First-principles data

Task: estimate the HSE06 result for the C_B-V_B complex in c-boron nitride (charge 0, spin 1, about Cs symmetry, nucleus: N with 3 B at 1.51 to 1.52 Å, 2.75 Å from the atom with the most spin, mean of 2 alike).
Answer: a_iso(¹⁴N) 26.4 MHz, ¹⁴N anisotropic hyperfine constant b (A∥ = a + 2b) 14.4 MHz, ¹⁴N quadrupole coupling constant e²qQ/h 1.54 MHz, asymmetry parameter η 0.12, Voronoi atomic spin population ρ 0.538 electrons and s-orbital spin population in the atom's PAW sphere 0.025 electrons

Q: What does DD-PBE0 on HSE06 geometries give for the Hf_Al-Mg_Al complex in wurtzite aluminium nitride (charge +1, spin 1/2, about Cs symmetry, nucleus: N with 4 Al at 1.89 to 1.90 Å, 2.89 Å from the atom with the most spin, mean of 2 alike)?
A: The a_iso(¹⁴N) is 2.47 MHz, the ¹⁴N anisotropic hyperfine constant b (A∥ = a + 2b) is 3.34 MHz, the ¹⁴N quadrupole coupling constant e²qQ/h is 0.40 MHz and the Voronoi atomic spin population ρ is 0.059 electrons.